Computed values

Compound & Space group & Case & Method & Remark & Result \\
\hline
amorphous In-Ga-O with In:Ga = 1:1 & - & O atom (bonded to 2 In and 1 Ga; 3.06 Å from the defect) at an O vacancy holding one H (charge -1; as H on metal; the missing O was bonded to 4 In; nearest metals In at 2.0 Å, In at 2.1 Å, In at 2.3 Å, In at 2.4 Å and In at 3.8 Å) & HSE06 on r2SCAN geometries & such values missed their lab check; a learned potential made the glass; it may ionize in a larger cell; metals trap two of the electrons, and in HSE06 such forms are almost never as stable as charge +1 & ¹⁷O quadrupolar coupling constant C_Q 5.01 MHz \\
a-Al$_{2}$O$_{3}$ on a-InGaZnO$_{4}$ & - & added S atom (bonded to 1 O at 1.67 Å, 1 Ga at 2.28 Å and 1 In at 2.57 Å; 1.6 Å into the amorphous InGaZnO4 from the interface) at an O vacancy with added S (charge +2; 1.6 Å into the amorphous InGaZnO4 from the interface) in a stack & HSE06 ΔSCF & atoms' shifts narrowly missed their lab check; one small model of the interface & S 2p3/2 core level to amorphous InGaZnO$_{4}$ VBM energy separation (calibrated to one measured peak) 161.62 eV \\
trigonal Pd$_{2}$Al$_{3}$ & P$\bar{3}$m1 & D5₁₃ structure, uniaxial tension along [2$\bar{1}$$\bar{1}$0], all other stress components relaxed & r2SCAN & - & lateral strain ε$_{lat}$ normal to the plane containing the load axis and [01$\bar{1}$0] at 1% longitudinal tensile strain -0.2 %; lateral strain ε$_{lat}$ normal to the plane containing the load axis and [01$\bar{1}$0] at 2.5% longitudinal tensile strain -0.5 %; lateral strain ε$_{lat}$ normal to the plane containing the load axis and [01$\bar{1}$0] at 5% longitudinal tensile strain -1.0 %; lateral strain ε$_{lat}$ normal to the plane containing the load axis and [01$\bar{1}$0] at 7.5% longitudinal tensile strain -1.3 %; lateral strain ε$_{lat}$ normal to the plane containing the load axis and [01$\bar{1}$0] at 10% longitudinal tensile strain -1.6 %; lateral strain ε$_{lat}$ normal to the plane containing the load axis and [01$\bar{1}$0] at 12.5% longitudinal tensile strain -1.9 % \\
near-interface V_Si at Al$_{2}$O$_{3}$/4H-SiC(0001) & - & interface 1: Al$_{2}$O$_{3}$ on the (0001) Si-polar face of 4H-SiC, site 3.3 Å into the 4H-SiC, 4 C neighbours & r2SCAN & one site in one model; one charge is only metastable; the same calculation in HSE06 missed its lab check & E$_{t}$ − E$_{v}$ (-3/-4), 4H-SiC 2.90 eV \\
SnS-type single-layer SiGeSeTe (top sublayer Si + Te, bottom sublayer Ge + Se) & - & relaxed from a polar initial structure & HSE06 on r2SCAN+rVV10 geometries & not checked against measurements; another form is lower than the polar one & in-plane 2D polarization 447 pC/m; change in electrostatic potential from the vacuum below to the vacuum above -0.240 V; effective charge per metal atom averaged over the polar displacement 5.8 e \\
trigonal divanadium nitride & P$\bar{3}$1m & interstitial Ga & RPBE on r2SCAN geometries & not checked against measurements & dissolution energy of Ga, referenced to bulk Ga 4.93 eV \\
HfO$_{2}$:Be (Pca2₁, 3.12% cation-site substitution, 1.56% of O sites vacant for charge balance) & - & in-plane lattice fixed to the polar phase's (111) plane at 0% biaxial strain, most stable orientation of this phase, one Hf$_{31}$BeO$_{63}$ special quasirandom structure & LDA & not checked against measurements & shortest pseudocubic lattice parameter 4.978 Å; b$_{pc}$ (a$_{pc}$ ≤ b$_{pc}$ ≤ c$_{pc}$) 4.989 Å; longest pseudocubic lattice constant 5.189 Å \\
reaction Ni(acac)2(g) + CH3CH(CH3)OH(g) → Ni(s) + 2 Hacac(g) + CH3C(CH3)O(g) & - & Hacac: acetylacetone (enol), acac: acetylacetonate & r2SCAN+rVV10//rev-vdW-DF2 & this method missed its lab check, putting depositions too far uphill & electronic energy of reaction 0.49 eV; reaction free energy at 200 °C with each gas at 1 bar -0.61 eV; reaction free energy at 300 °C with each gas at 1 bar -0.81 eV; reaction free energy at 400 °C with each gas at 1 bar -1.01 eV \\